| Compound | Space group | System | observed | Theory | Remark | Result |
|---|---|---|---|---|---|---|
| tetragonal Zr2PbSrO6 | P4/mmm, tetragonal | - | - | DFT (r2SCAN) | doubtful | electron band mass 0.81 m0 |
| AuAg9In2 | Cmmm | +0.8% uniaxial strain along [100] | - | r2SCAN+rVV10 | - | density of electronic states g(E) within roughly 0.4 eV on either side of the Fermi level 0.281 states/eV per atom |
| hexagonal K2Cs | P6_3/mmc, hexagonal | - | - | MACE-MPA-0 (machine-learned potential) | - | formation enthalpy -0.01 eV/atom |
| trigonal ordered In0.75Ga0.25Te | P3m1, trigonal | - | - | PBE+D3(BJ) | - | formation enthalpy -0.27 eV/atom |
| monoclinic yttrium monoaluminate (YAlO3) | Cm, monoclinic | - | - | rSCAN | doubtful | hole effective mass (harmonic mean over directions) 1.018 m0 |
| monoclinic ordered ScTa0.5Nb0.5O4 | P2, monoclinic | uniaxially strained by -0.75% along [001] | - | SevenNet-0 (machine-learned potential) | - | mean atomic volume 12.0 Å3/atom |
| trigonal ordered In0.5Ga0.5P | P3m1, trigonal | (0001) plane strained biaxially by +1.2% | unstrained In0.5Ga0.5P (alloy, F-43m): band gap = 1.9 eV (298 K, direct, random alloy (disordered Ga/In)) | GW (G₀W₀@LDA) | - | calculated minimum direct band gap 1.137 eV |
| orthorhombic ordered Sn0.25Ge0.75O2 | Immm, orthorhombic | uniaxially strained by +1.6% along [010] | - | PBE+D3(BJ) | - | calculated minimum direct band gap 0.898 eV |
| orthorhombic Si2GeO6 | C222, orthorhombic | - | - | PET-OMat-S (machine-learned potential) | - | mean atomic volume 14.9 Å3/atom |
| rocksalt aluminium nitride | - | - | bulk modulus = 221 GPa (rocksalt) | DFT (PBEsol) | - | bulk elastic modulus 264 GPa |
| LuTaO4 | P21/c | - | - | SevenNet-0 (machine-learned potential) | - | lowest q = 0 optical phonon frequency ν_opt (minus sign if imaginary) 45.63 cm^-1 |
| GeO2 | Cc | +1.5% biaxial strain in the (001) plane | unstrained GeO2 (rutile, P42/mnm): band gap = 4.6 eV | HSE06@PBE | - | calculated Eg 5.12 eV |
| orthorhombic AgIr | Cmmm, orthorhombic | - | - | DFT (PBEsol) | - | mean atomic volume 15.4 Å3/atom |
| rocksalt lead monoselenide | - | - | a = 6.127 Å (NaCl type, 300 K), density = 8.15 g/cm³ (300 K) | DFT (PBEsol) | - | a-axis length 6.102 Å; density ρ 8.364 g cm⁻³; mean nearest-neighbour (NN) spacing 3.051 Å |
| AsSbSeTe2 | - | atomically thin sheet, in-plane εxx = εyy = +1.5% | - | DFT (PBE) | - | E_strain 3.268 meV atom⁻¹; mean normal membrane stress (tension positive) 1.267 N/m |
| rhombohedral MoTiLi2O6 | R3, rhombohedral | - | - | PET-OMAD-S+D3(BJ) (machine-learned potential) | - | lowest q = 0 optical phonon frequency ν_opt (minus sign if imaginary) 170.3 cm^-1 |